DFT results

According to rev-vdW-DF2, Pt₂TiS₆ in R-3 has a hole mass (harmonic mean over directions) of 0.902 m_e.